First-principles data

## AgSc$_{4}$AlSe$_{8}$ (P-42m, no. 111)
DFT (PBEsol) results
mean electron mass: 1.94 m_e

## InAlP$_{2}$ (P-4m2, no. 115), +3% isotropic strain within the (001) plane
vdW-DF2 results
volume: 25.5 Å³/atom

## CoCu (Pm-3m, no. 221)
DFT (PBEsol) results
remark: without LO-TO splitting
top optical phonon: 281 cm-1

## SnGe$_{5}$S$_{2}$Te$_{4}$ (Cm, no. 8), uniaxially strained by -2% along [100]
r2SCAN meta-GGA results
remark: doubtful: the cells may differ in a second way, such as a distortion that only some of them made, so their differences needn't come from the stated change
density: 5.265 g/cm³
mean distance to the nearest neighbour: 2.644 Å
shortest distance from Te to its first shell of neighbours: 2.788 Å
longest distance from Te to its first shell of neighbours: 3.808 Å
mean transverse strain: 3.421 %

## SbRh3 (Pm-3m), -2.4% biaxial strain in the (001) plane
PET-OMat-S (machine-learned potential) results
energy relative to the unstrained cell: 20.12 meV/atom
mean in-plane stress, positive in tension: -9.101 GPa

## Hg$_{5}$S$_{2}$Se$_{2}$Te (R3m, no. 160)
PET-OMat-S+D3(BJ) (machine-learned potential) results
energy of formation: -0.14 eV/atom

## Al4GaNPAs3 (Cm)
PET-OMat-S (machine-learned potential) results
shear modulus (Hill average): 45.41 GPa
Young's modulus (Hill average): 113.9 GPa
highest zone-centre vibration of the computed cell: 666.3 cm⁻¹
energy of mixing from Ga5NPAs3 and Al5NPAs3 in the Cm structure: 20.42 meV/atom
Poisson's ratio (Hill average): 0.254
Vickers hardness (empirical estimate): 6.857 GPa

## BaSrPdSi (R3m)
mBEEF results
density of states within about 0.2 eV of the Fermi level: 0.555 states/eV per atom

## InTi$_{2}$C (R3m, no. 160)
HSE06 hybrid DFT results
volume: 14.9 Å³/atom

## PdSnTe4 (C2/m)
vdW-DF2 results
lowest optical phonon at the zone centre (negative if imaginary): 47.31 cm⁻¹

## Sc$_{2}$InAl$_{2}$N$_{5}$ (R3m, no. 160)
HSE06 hybrid DFT results
bulk modulus: 230 GPa

## Ti5Cu3 (P-4m2)
vdW-DF results
density of states within about 0.2 eV of the Fermi level: 1.276 states/eV per atom
spin polarisation near the Fermi level: 7.91 %
largest spin moment on one atom: 0.342 μB

## CaAuAs (Cmcm)
SevenNet-l3i5 (machine-learned potential) results
volume: 23.1 Å³/atom

## SbNO (I2$_{1}$2$_{1}$2$_{1}$, no. 24)
DFT (PBEsol) results
volume: 19.9 Å³/atom

## Sr4CuAu (P4/mmm)
PET-OMat-S (machine-learned potential) results
volume: 37.8 Å³/atom

## ScZn$_{5}$ (F-43m, no. 216)
HISS results
lowest optical phonon at the zone centre (negative if imaginary): 80.51 cm⁻¹

## Cd4HgS5 (I-4m2)
SevenNet-l3i5 (machine-learned potential) results
elastic constant C44: 21.58 GPa
Poisson's ratio (Hill average): 0.368
longitudinal speed of sound in a polycrystal: 3.782 km/s
transverse speed of sound in a polycrystal: 1.729 km/s
elastic Debye temperature: 194.8 K

## PbSiS₂Se₂ (C2, no. 5)
r2SCAN0 results
theoretical band gap: 2.08 eV

## CdAlSbSe (R3m, no. 160), -1.2% isotropic strain within the (0001) plane
HSE06 hybrid DFT results
theoretical smallest direct gap: 1.202 eV

## TiNb$_{2}$RuN$_{2}$ (Imm2, no. 44)
SevenNet-0 (machine-learned potential) results
lowest optical phonon at the zone centre (negative if imaginary): 108.5 cm⁻¹

## CaVZnF$_{6}$ (P312, no. 149)
DFT (PBEsol) results
mean electron mass: 0.73 m_e

## SrScCuTe$_{3}$ (P2$_{1}$/m, no. 11)
PET-OMat-S (machine-learned potential) results
lowest optical phonon at the zone centre (negative if imaginary): 31.35 cm⁻¹
mean lattice thermal conductivity at 300 K: 1.141 W/(m K)
mean lattice thermal conductivity at 300 K with a single isotope of each element: 1.145 W/(m K)

## La$_{6}$InAgZn$_{4}$ (I4/mmm, no. 139), uniaxially strained by +1.2% along [001]
DFT (PBEsol) results
volume: 26.1 Å³/atom

## Ca$_{3}$MgPNI$_{2}$ (Pm, no. 6)
r2SCAN meta-GGA results
static permittivity: 14.3